Si2N2O, knocked-on oxygen atom, single 20.6 eV recoil event, 200-atom sinoite supercell with a > b > c at 0 K, struck atom 2-fold coordinated by Si, momentum directed away from a bond partner and tilted approx. 3° from that bond, at 29° to the direction of a bonded atom and 99° to the c axis, initial line of flight passing 0.5 Å from the N atom 2.7 Å ahead | r2SCAN molecular dynamics | time of maximum E_pot 75.1 fs | PKA displacement at the potential energy maximum 2.84 Å | N–N distance of closest approach in the simulation cell 2.58 Å | minimum N–O pair separation r_min attained in the simulation box 1.89 Å | minimum N–Si pair separation r_min attained in the simulation box 1.49 Å | O–O distance of closest approach in the simulation cell 1.90 Å